First-principles data

BaNiZn (space group P-6m2) / r²SCAN+rVV10 / E_f 0.0 eV/atom
MgHg3S2Se2 (space group #166) / PET-OMAD-S (machine-learned potential) / E_f -0.4 eV/atom
Ag4Ge2S4TeSe (space group Cm) / optB86b-vdW (remark: doubtful: it includes the strain energy of another functional's geometry) / E_f -0.2 eV/atom
Ga7As6Sb (space group I-4m2) / DFT-r2SCAN / E_f -0.4 eV/atom
ScGa6AlN8 (space group #111) / PET-OMAD-S (machine-learned potential) / E_f -0.8 eV/atom
CaGa2Se4 (calcium selenogallate) (space group #111) / DFT-HSE06 / E_f -1.0 eV/atom
K2HfH6 (space group P-62m) / DFT-HSE06 / E_f -0.4 eV/atom
Gd6TeO12 (space group #148) / DFT-HSE06 / E_f -3.1 eV/atom